Simulation summary

[hybrid DFT (HSE06)] rhombohedral Ni₄PtFe₃ (R3̄m), neutral nickel-site vacancy (next to 6 Fe and 6 Ni), 32-atom cell, from the pure elements (remark: doubtful: it includes the strain energy of another functional's geometry): formation energy = 1.9 eV
[DFT (r2SCAN)] rhombohedral PuSrO₄(112̄0) surface (R3̄m), 7.8 Å film: ionization potential = 4.4 eV
[MACE-MPA-0 (machine-learned potential)] CaZn4Al2 (I4/mmm) (remark: without LO-TO splitting): highest zone-center phonon = 360 cm-1
[r²SCAN+SOC] orthorhombic Ga₅Zr₃ (Cmcm), lithium dopant on a gallium site (site 1 of 3), 1 in 20: density of states within about 0.4 eV of the Fermi level = 0.376 states/eV per atom
[HSE12s] cubic BiAuSr₂(110) surface (Fm3̄m), 8.3 Å film (remark: doubtful: it includes the strain energy of another functional's geometry): surface energy = 0.5 J/m2
[DFT (r2SCAN)] trigonal CrMgRbBr₆(112̄0) surface (P312), 6.6 Å film: surface energy = 0.2 J/m2
[DFT (r2SCAN)] monoclinic hafnium triselenide (P2₁/m), two-dimensional (2D) nanosheet, 3 layers: ionization potential = 5.5 eV
[DFT (LDA)] cubic RuV₂Ta (F4̄3m) (remark: doubtful: it includes the strain energy of another functional's geometry): formation energy = -0.2 eV/atom
[r²SCAN+SOC] Sc6PtCu5 (Cmmm), (010) surface, 13.6 Å film: work function = 3.5 eV
[HSEsol] tetragonal Ir₄Mg(110) surface (I4/m), 4.3 Å film (remark: doubtful: it includes the strain energy of another functional's geometry): surface energy = 3.2 J/m2
[hybrid DFT (HSE06)] orthorhombic CdCa₂O₃(001) surface (Immm), 15.0 Å film: calculated band gap = 2.6 eV
[DFT (LDA)] tavorite-type HFeSO₅ (remark: not the ground state; doubtful: the moment doesn't fit the electron count, so bands are partly filled on this k-mesh): calculated gap between filled and empty levels = 0.000 eV
[hybrid DFT (HSE06)] FrTl2F7 (Cmmm), neutral F vacancy (5-fold site), 30-atom cell, from the pure elements (remark: doubtful: it includes the strain energy of another functional's geometry): formation energy = 2.9 eV
[BEEF-vdW] trigonal CoPtGe(112̄0) surface (P3m1), 8.1 Å film: magnetic moment = 0.4 μB/atom
[PET-MAD-S 1.6 (machine-learned potential)] HfPt2Cu (I4/mmm), (100) surface, 4.0 Å film: surface energy = 2.2 J/m2
[r²SCAN+D3(BJ)] tetragonal Sn₇CdO₈ (P4mm): density of states within about 0.4 eV of the Fermi level = 0.127 states/eV per atom